Computed values

Crystal, System, Method, Remark, Result
bare TiN(100), "reaction Cu(dmap)2 → Cu(dmap)* + dmap* (Cu(dmap)2 = bis(1-dimethylamino-2-propoxo)copper), 1.78 nm² cell", rev-vdW-DF2//r2SCAN+rVV10, r2SCAN+rVV10 missed its lab check on barriers; a higher saddle may lie on the way; a lower path may exist; a structure isn't fully relaxed, transition-state energy referenced to the reactants at infinite separation -3.34 eV
hydroxylated wz-ZnO(0001) slab with a bridging OH surface density of 5.6 nm⁻², "reaction O-H* + Hf(NMe2)4 → O-Hf(NMe2)3* + HNMe2 (Hf(NMe2)4 = tetrakis(dimethylamido)hafnium) at a full inhibitor layer of (dimethylamino)trimethylsilane (bound by SiMe3(NMe2) + H* → SiC3H9* + C2H7N; 2.8 per nm²), 1.44 nm² cell", r2SCAN+rVV10, not checked against measurements; the polar slab has an unscreened field, "transition-state energy referenced to the reactants at infinite separation 2.29 eV; surface reaction barrier starting from the adsorbed state 2.85 eV; transition-state energy difference between the inhibited and uninhibited surfaces (inhibited − uninhibited, each at its best site) 5.31 eV; adsorbed-product state energy with respect to the isolated reactants 1.50 eV; reaction energy between isolated reactants and isolated products 0.86 eV"
"hydroxylated monoclinic HfO2(-111), with 2.3 terminal OH and 2.3 bridging OH per nm²", "reaction O-H* + Ru(tmm)(CO)3 → O-Ru(CO)3(tmm·H)* (Ru(tmm)(CO)3 = tricarbonyl(trimethylenemethane)ruthenium), 1.31 nm² cell", rev-vdW-DF2//r2SCAN+rVV10, r2SCAN+rVV10 missed its lab check on barriers; a lower path may exist; the reference surface relaxed to a lower form; the surface rearranged as it relaxed, transition-state energy referenced to the reactants at infinite separation 0.59 eV
bare (110) face of tungsten, "reaction Mo(NtBu)2(NMe2)2 → Mo(NtBu)2(NMe2)* + NMe2* (Mo(NtBu)2(NMe2)2 = bis(tert-butylimido)bis(dimethylamido)molybdenum) at a full inhibitor layer of butanethiol (bound by BuSH → C4H9S* + ½ H2; 6.1 per nm²), 1.48 nm² cell", optB88-vdW//r2SCAN+rVV10, "not checked against measurements; a surface atom is drawn up, over an unknown barrier; from a constrained structure, not a true saddle", "transition-state energy referenced to the reactants at infinite separation 8.43 eV; surface reaction barrier starting from the adsorbed state 9.25 eV; transition-state energy difference between the inhibited and uninhibited surfaces (inhibited − uninhibited, each at its best site) 13.23 eV"
wurtzite CoO(0001) with 5.7 bridging OH per nm² (a model of cobalt's native oxide), "reaction O-H* + Hf(NMe2)4 → O-Hf(NMe2)3* + HNMe2 (Hf(NMe2)4 = tetrakis(dimethylamido)hafnium) at a full inhibitor layer of 3-hexyne (bound by hexyne + H* → C6H11*; 2.8 per nm²), 1.40 nm² cell", r2SCAN+rVV10, "not checked against measurements; from a constrained structure, not a true saddle", transition-state energy referenced to the reactants at infinite separation 3.45 eV; surface reaction barrier starting from the adsorbed state 4.06 eV
(0001)-oriented 4H-SiC whose topmost Si atoms each carry one chemisorbed H, "reaction Si-H* + MoCl5 → Si-Cl* + MoHCl4, 0.98 nm² cell", HSE06-D3(BJ)//r2SCAN+rVV10 with a CCSD(T) cluster correction, r2SCAN+rVV10 missed its lab check on barriers; on the hexagonally stacked one of this polytype's two terraces, transition-state energy referenced to the reactants at infinite separation 0.84 eV
molybdenum (110) surface with an ordered (2×1) oxygen adlayer in three-fold hollows at half-monolayer coverage, "reaction HfCp(NMe2)3 → C11H22HfN3* + H* (by C-H scission, on the surface's metal atoms; HfCp(NMe2)3 = (cyclopentadienyl)tris(dimethylamido)hafnium), 1.12 nm² cell", r2SCAN+rVV10, this method missed its lab check on barriers; a lower path may exist; other bonds change too, transition-state energy referenced to the reactants at infinite separation -1.21 eV
bare (111) face of iridium, "reaction Hf(NMe2)4 → C8H23HfN4* + H* (by C-H scission; Hf(NMe2)4 = tetrakis(dimethylamido)hafnium) at a full inhibitor layer of aniline (bound by aniline → aniline*; 1.3 per nm²), 1.59 nm² cell", optB88-vdW//r2SCAN+rVV10, not checked against measurements; an unconfirmed saddle, "transition-state energy referenced to the reactants at infinite separation -0.52 eV; surface reaction barrier starting from the adsorbed state 0.84 eV; transition-state energy difference between the inhibited and uninhibited surfaces (inhibited − uninhibited, each at its best site) 1.97 eV"
bare Ru(0001), "reaction HfCp(NMe2)3 → Hf(C5H5)(NMe2)2* + NMe2* (HfCp(NMe2)3 = (cyclopentadienyl)tris(dimethylamido)hafnium) at a full inhibitor layer of butyltrihydroxysilane (bound by Si(nBu)(OH)3 → SiC4H11O3* + ½ H2; 5.1 per nm²), less one molecule per cell,, 1.57 nm² cell", r2SCAN+rVV10, "not checked against measurements; from a constrained structure, not a true saddle; the reference layer relaxed to a lower form", "transition-state energy referenced to the reactants at infinite separation 4.08 eV; surface reaction barrier starting from the adsorbed state 4.81 eV; transition-state energy difference between the inhibited and uninhibited surfaces (inhibited − uninhibited, each at its best site) 6.57 eV"
bare (111) face of copper, "reaction Ru(EtCp)2 → Ru(EtCp)* + EtCp* (Ru(EtCp)2 = bis(ethylcyclopentadienyl)ruthenium) at a full inhibitor layer of butanoic acid (bound by nPrCOOH → C4H7O2* + ½ H2; 6.1 per nm²), less one molecule per cell,, 1.48 nm² cell", optB88-vdW//r2SCAN+rVV10, "not checked against measurements; a surface atom is drawn up, over an unknown barrier; from a constrained structure, not a true saddle; the inhibitors move aside, over an unknown barrier", transition-state energy referenced to the reactants at infinite separation 3.56 eV; surface reaction barrier starting from the adsorbed state 4.31 eV
bare C54-phase TiSi₂(001), "reaction MoCl5 → MoCl4* + Cl* at a full inhibitor layer of ethanol (bound by EtOH → C2H5O* + H*; 5.1 per nm²), 1.57 nm² cell", rev-vdW-DF2//r2SCAN+rVV10, "not checked against measurements; the inhibitors move aside, over an unknown barrier; the slab has a lower form; the top may be a constrained point on the way into the layer", "transition-state energy referenced to the reactants at infinite separation -0.70 eV; transition-state energy difference between the inhibited and uninhibited surfaces (inhibited − uninhibited, each at its best site) 6.11 eV"
bare (111) face of platinum, "reaction [C4H10O3P]* + Ru(tmm)(CO)3 → [C4H10O3P]Ru(tmm)(CO)2* + CO (Ru(tmm)(CO)3 = tricarbonyl(trimethylenemethane)ruthenium) at a full inhibitor layer of butylphosphonic acid (bound by BuPO3H2 → PC4H10O3* + ½ H2; 4.8 per nm²), less one molecule per cell,, 1.67 nm² cell", rev-vdW-DF2//r2SCAN+rVV10, "not checked against measurements; from a constrained structure, not a true saddle; the reference layer relaxed to a lower form", transition-state energy referenced to the reactants at infinite separation 1.27 eV; surface reaction barrier starting from the adsorbed state 1.90 eV